Simulation summary

Task: estimate the r2SCAN+rVV10 result for Ga adatom on free-standing 1H-MoSe2 monolayer with a MoSe_3 vacancy cut from the upper face, one Mo removed with three of its Se neighbours (remark: not checked against measurements; leaving the opening costs more).
Answer: energy barrier for passing through the monolayer from its lowest-energy site 0.88 eV

Q: What does RPBE on r2SCAN+rVV10 geometries give for lone hafnium atom on a free-standing one-layer GaS membrane with one missing S atom in the top face (remark: not checked against measurements; assumes that the spin changes freely; leaving the opening costs more; a lower state that displaces an atom of the sheet isn't counted)?
A: The energy barrier for passing through the monolayer from its lowest-energy site is 2.63 eV.

Task: estimate the r2SCAN+rVV10 result for one Zr atom on free-standing monolayer 1H-MoSe2 with two neighbouring empty Se columns (remark: not checked against measurements; leaving the opening costs more; at its deepest site the atom has taken the place of one Mo, which it pushed off).
Answer: energy barrier for passing through the monolayer from its lowest-energy site 0.83 eV

Q: What does RPBE on r2SCAN+rVV10 geometries give for single Ga atom on freestanding monolayer 1H-MoTe2 with a V_Mo defect (remark: not checked against measurements; the highest hop lies on one face, not in the crossing; assumes that the spin changes freely; leaving the opening costs more)?
A: The energy barrier for passing through the monolayer from its lowest-energy site is 1.56 eV.

Task: estimate the r2SCAN+rVV10 result for single V atom on unsupported 1H-phase MoSe2 monolayer with one substitutional O at an upper-face Se site (remark: not checked against measurements; assumes that the spin changes freely; a lower state that displaces an atom of the sheet isn't counted).
Answer: energy barrier for passing through the monolayer from its lowest-energy site 2.16 eV

Q: What does RPBE on r2SCAN+rVV10 geometries give for one Re atom on free-standing monolayer 1H-WS2 with two neighbouring empty S columns (remark: not checked against measurements; leaving the opening costs more; at its deepest site the atom has taken the place of one W, which it pushed off)?
A: The energy barrier for passing through the monolayer from its lowest-energy site is 1.88 eV.

Task: estimate the HSE06+rVV10 on r2SCAN+rVV10 geometries result for single Re atom on unsupported 1H-phase WSe2 monolayer with one substitutional O at an upper-face Se site (remark: not checked against measurements; leaving the opening costs more; a lower state that displaces an atom of the sheet isn't counted).
Answer: energy barrier for passing through the monolayer from its lowest-energy site 1.17 eV

Task: estimate the RPBE on r2SCAN+rVV10 geometries result for single Zr atom on suspended graphene with one C vacancy and N substituted at all 3 rim sites (remark: not checked against measurements; leaving the opening costs more).
Answer: energy barrier for passing through the monolayer from its lowest-energy site 1.78 eV

Q: What does RPBE on r2SCAN+rVV10 geometries give for single Nb atom on unsupported 1H-phase MoSe2 monolayer with one substitutional O at an upper-face Se site (remark: not checked against measurements; the highest hop lies on one face, not in the crossing; assumes that the spin changes freely; at its deepest site the atom has taken the place of one Mo, which it pushed off; a lower state that displaces an atom of the sheet isn't counted)?
A: The energy barrier for passing through the monolayer from its lowest-energy site is 1.72 eV.